At the MACE-MPA-0 (machine-learned potential) level, ordered Si0.5Ge0.5 (R-3m) ((0001) in-plane biaxial strain of -0.75%) shows a strain energy of 1.402 meV per atom and a mean in-plane normal stress in the tension-positive convention of -1.402 GPa. According to r2SCAN+D3(BJ), BeS (P-3m1) ((0001) in-plane biaxial strain of -3%) has a strain energy of 20.96 meV per atom and a mean in-plane normal stress in the tension-positive convention of -7.611 GPa. At the PBEsol level, GaAl4P5 (I-4) (-1.6% biaxial strain in the (001) plane) shows a strain energy of 4.409 meV per atom and a mean in-plane normal stress in the tension-positive convention of -2.164 GPa. According to r2SCAN+SOC, antiperovskite Sr3SnO (Pm-3m) (+2.4% biaxial strain in the (001) plane) has a strain energy of 9.799 meV per atom and a mean in-plane normal stress in the tension-positive convention of 2.304 GPa. According to PBEsol, CdZn2In2O6 (R3m) ((11-20) in-plane biaxial strain of +1.5%) has a strain energy of 3.191 meV per atom and a mean in-plane normal stress in the tension-positive convention of 2.562 GPa. At the PET-OMat-S (machine-learned potential) level, CaMg2CdO4 (Cmmm) ((001) in-plane biaxial strain of +1.5%) shows a strain energy of 4.039 meV per atom and a mean in-plane normal stress in the tension-positive convention of 3.539 GPa. At the r2SCAN+D3(BJ)-ATM level, NaRhS2 (P-3m1) (uniaxial strain ∥ [11-20]: +1%) shows a strain energy of 0.736 meV per atom and a σ_uniaxial (tensile > 0) of 1.351 GPa. According to r2SCAN, Cs3K2AgSb2 (R-3m) (-4.5% (0001) biaxial strain, out-of-plane dimension fixed) has a strain energy of 24.66 meV per atom and a mean in-plane normal stress in the tension-positive convention of -2.349 GPa. According to MACE-MPA-0 (machine-learned potential), CaAg2 (Imma) ((010) in-plane biaxial strain of -3%) has a strain energy of 14.36 meV per atom and a mean in-plane normal stress in the tension-positive convention of -3.366 GPa. According to PBEsol, ordered GaAs0.5Sb0.5 (P3m1) (uniaxial strain ∥ [11-20]: +2.4%) has a strain energy of 3.795 meV per atom and a σ_uniaxial (tensile > 0) of 2.031 GPa. According to SevenNet-l3i5 (machine-learned potential), tetrataenite (NiFe) ((110) in-plane biaxial strain of +0.5%) has a strain energy of 0.266 meV per atom and a mean in-plane normal stress in the tension-positive convention of 0.741 GPa. At the PBEsol level, In2GeTe (I-42d) ((001) in-plane biaxial strain of +0.8%) shows a strain energy of 0.711 meV per atom and a mean in-plane normal stress in the tension-positive convention of 0.430 GPa. According to r2SCAN+D3(BJ), Sb2Se2Te (R-3m) (+3% shear strain between [11-20] and [0001]) has a strain energy of 1.746 meV per atom and a tangential stress of 0.638 GPa. At the MACE-MPA-0+D3(BJ) (machine-learned potential) level, 3R-WS2 ([11-20], [0001] shear strain component = +6.75%) shows a strain energy of 3.468 meV per atom and a tangential stress of 1.030 GPa. According to r2SCAN+D3(BJ), TiTeSe2S2 (P-1) (+3.6% biaxial strain in the (100) plane, other dimensions held) has a strain energy of 16.28 meV per atom and a mean in-plane normal stress in the tension-positive convention of 2.816 GPa. At the rMS-RPBEl level, KBe2BO3F2 (R32) ((10-10) in-plane biaxial strain of -1.5%) shows a strain energy of 2.678 meV per atom and a mean in-plane normal stress in the tension-positive convention of -1.844 GPa. According to Tersoff (force field), 4H-Ge (+3.6% (11-20) biaxial strain, out-of-plane dimension fixed) has a strain energy of 32.10 meV per atom and a mean in-plane normal stress in the tension-positive convention of 5.815 GPa. According to PET-OMAD-S (machine-learned potential), Ga4SiO8 (C2/m) (+4.5% biaxial strain in the (001) plane, other dimensions held) has a strain energy of 49.57 meV per atom and a mean in-plane normal stress in the tension-positive convention of 15.38 GPa. According to MEAM (force field), L12-ordered Fe3Pt ((110) in-plane biaxial strain of +2.4%) has a strain energy of 13.64 meV per atom and a mean in-plane normal stress in the tension-positive convention of 7.086 GPa. According to PET-OMAD-S (machine-learned potential), CaZrPbO5 (P-1) (uniaxially strained by +2.4% along [100], zero transverse strain) has a strain energy of 5.032 meV per atom and a σ_uniaxial (tensile > 0) of 4.660 GPa. According to PET-OMat-S (machine-learned potential), Sc2S3 (C2/m) (uniaxial strain ∥ [010]: -2.25%) has a strain energy of 3.648 meV per atom and a σ_uniaxial (tensile > 0) of -2.467 GPa. According to SevenNet-l3i5 (machine-learned potential), B2NP (R3m) ((10-10) in-plane biaxial strain of +4.5%) has a strain energy of 56.81 meV per atom and a mean in-plane normal stress in the tension-positive convention of 22.65 GPa. At the PET-OMat-S (machine-learned potential) level, MgGeN2 (R3m) ((10-10) in-plane biaxial strain of +3%) shows a strain energy of 16.96 meV per atom and a mean in-plane normal stress in the tension-positive convention of 6.994 GPa. At the r2SCAN level, wurtz-stannite MgCu2SiSe4 (uniaxial strain ∥ [010]: -2.4%) shows a strain energy of 2.731 meV per atom and a σ_uniaxial (tensile > 0) of -1.648 GPa. At the LDA level, kesterite Cu2ZnGeTe4 ((001) in-plane biaxial strain of -1.5%) shows a strain energy of 2.797 meV per atom and a mean in-plane normal stress in the tension-positive convention of -1.182 GPa. At the BEEF-vdW level, Zn2OS (I-42d) ((100) in-plane biaxial strain of -1.2%) shows a strain energy of 1.452 meV per atom and a mean in-plane normal stress in the tension-positive convention of -1.175 GPa. At the Tersoff (force field) level, wurtzite SiC ([1-100], [11-20] shear strain component = +3%) shows a strain energy of 5.316 meV per atom and a tangential stress of 5.483 GPa. At the mBEEF level, SrCa4CdSe6 (C2/m) (-3.6% (010) biaxial strain, out-of-plane dimension fixed) shows a strain energy of 30.02 meV per atom and a mean in-plane normal stress in the tension-positive convention of -5.343 GPa. At the EAM (force field) level, Pt4AgTiCu4 (Pmmm) ((100) in-plane biaxial strain of -3%) (remark: doubtful: it relaxed to a cell whose proportions differ from the given one's by over 8%) shows a strain energy of 18.46 meV per atom and a mean in-plane normal stress in the tension-positive convention of -7.096 GPa. At the r2SCAN+D3(BJ) level, Na2CsNbO4 (I-42m) ((001) in-plane biaxial strain of -2%) shows a strain energy of 4.454 meV per atom and a mean in-plane normal stress in the tension-positive convention of -2.051 GPa. According to PET-OMat-S (machine-learned potential), AlB4N4P (R3m) (+3.6% shear strain between [11-20] and [1-100]) has a strain energy of 4.378 meV per atom and a tangential stress of 4.882 GPa. According to PET-OMat-S (machine-learned potential), ordered In0.5Al0.5Sb (P3m1) (-2.25% (0001) biaxial strain, out-of-plane dimension fixed) has a strain energy of 11.45 meV per atom and a mean in-plane normal stress in the tension-positive convention of -2.568 GPa.